First-principles data

Cd4BeTe5 [I-4] | HSE06 hybrid DFT | computed min. direct gap 1.91 eV